Calculations on the reaction O-H* + Ru(EtCp)(NC4H4) → O-Ru(EtCp)* + pyrrole (Ru(EtCp)(NC4H4) = (ethylcyclopentadienyl)(pyrrolyl)ruthenium) at a full inhibitor layer of bis(dimethylamino)dimethylsilane (bound by SiMe2(NMe2)2 + H* → SiC4H12N* + C2H7N; 0.7 per nm²) on methylated amorphous SiO2 with 2.8 Si-CH3/nm² and 1.4 OH/nm² (model of SiOCH) (lateral cell area 1.45 nm², under 10 Pa of gas) with transition-state theory on HSE06-D3(BJ)//r2SCAN+rVV10 (remark: not checked against measurements; from a constrained structure, not a true saddle; one patch of a glass that a learned potential made; the slab may have a lower form; the true top may be higher; with estimated vibrations) yield a log10 of net reaction events per site per second at 150 °C, disregarding competing reactions of -12.4, a log10 of net reaction events per site per second at 250 °C, disregarding competing reactions of -9.4 and a log10 of net reaction events per site per second at 350 °C, disregarding competing reactions of -7.5.
Calculations on the reaction Hf(NMe2)4 → C8H23HfN4* + H* (by C-H scission; Hf(NMe2)4 = tetrakis(dimethylamido)hafnium) at a full inhibitor layer of isopropanol (bound by iPrOH → C3H7O* + ½ H2; 3.8 per nm²) on clean Ru(0001) surface (lateral cell area 1.57 nm², under 10 Pa of gas) with transition-state theory on rev-vdW-DF2//r2SCAN+rVV10 (remark: not checked against measurements; an unconfirmed saddle; assumes that the H is carried off; the inhibitors move aside, over an unknown barrier; with estimated vibrations) yield a log10 of net reaction events per site per second at 150 °C, disregarding competing reactions of -14.6, a log10 of net reaction events per site per second at 250 °C, disregarding competing reactions of -13.1 and a log10 of net reaction events per site per second at 350 °C, disregarding competing reactions of -12.1.
Calculations on the reaction N-H* + HfCp(OMe)3 → N-Hf(C5H5)(OMe)2* + MeOH (HfCp(OMe)3 = (cyclopentadienyl)trimethoxohafnium) at a full inhibitor layer of acetylacetone (enol) (bound by Hacac + NH2* → C5H7O2* + NH3; 3.4 per nm²) on amorphous Si3N4 with 4.3 NH2 and 4.3 NH per nm² (1.16 nm² cell, gas at 10 Pa) with transition-state theory on rev-vdW-DF2//r2SCAN+rVV10 (remark: not checked against measurements; from a constrained structure, not a true saddle; its edge-sharing tetrahedra may be unusually reactive; one patch of a glass that a learned potential made; the final products' energy is unknown; the slab has a lower form; with estimated vibrations) yield a log10 of net reaction events per site per second at 150 °C, disregarding competing reactions of -52.5, a log10 of net reaction events per site per second at 250 °C, disregarding competing reactions of -43.6 and a log10 of net reaction events per site per second at 350 °C, disregarding competing reactions of -37.4.
With transition-state theory on rev-vdW-DF2//r2SCAN+rVV10, we obtain for the reaction Hf(NMe2)4 → HfC8H24N4(H)* (in which the surface's O-H bond parts, with what it took from the surface in brackets; Hf(NMe2)4 = tetrakis(dimethylamido)hafnium) at a full inhibitor layer of butylphosphonic acid (bound by BuPO3H2 + OH* → PC4H10O3* + H2O; 3.3 per nm²) on amorphous HfO2 surface bearing 6.7 OH groups per nm² (lateral cell area 1.19 nm², under 10 Pa of gas) (remark: not checked against measurements; a product has no bond to the surface, and might desorb; an unconfirmed saddle; one patch of a glass that a learned potential made; the product can fall back, so it assumes a further step that takes 1 s; with estimated vibrations) a log10 of net reaction events per site per second at 150 °C, disregarding competing reactions of -27.1, a log10 of net reaction events per site per second at 250 °C, disregarding competing reactions of -25.9 and a log10 of net reaction events per site per second at 350 °C, disregarding competing reactions of -25.1.